* tetragonal ordered Hf0.5Zr0.5Si0.5Ge0.5O4 (space group I-4m2, No. 119): PBEsol alloy formation enthalpy from the I-4m2 parent compounds HfZrSi2O8 and HfZrGe2O8 5.996 meV/atom